Simulation summary

PBE run on rutile TiO2 (P42/mnm), (100) surface, 9.2 Å film finished: electron affinity = 5.34 eV [observed: TiO2 (rutile, P42/mnm): electron affinity = 4 eV]
r2SCAN run on monoclinic BaSeS (010) (Cc), 7.4 Å thick film finished: electron affinity = 2.58 eV
HSE06 run on hexagonal VGaC2 (11-20) (P6_3mc), 6.6 Å thick film finished: electron affinity = 3.69 eV
r2SCAN run on InP, (110) thin film, thickness ~8 Å, Sb replacing the outermost P atoms finished: electron affinity = 3.72 eV
r2SCAN run on zinc-blende AlP (F-43m), (110) surface, 5.8 Å film finished: electron affinity = 5.12 eV
PBE run on monoclinic ZrHfO4 (010) (P2_1/c), 9.8 Å thick film finished: electron affinity = 3.58 eV
PBEsol run on Ga2NP (P3m1), (11-20) surface, 7.1 Å film finished: electron affinity = 4.26 eV
HSE06@PBE run on trigonal Zn2CdMgS4 (11-20) (P3m1), 3.9 Å thick film finished: electron affinity = 3.10 eV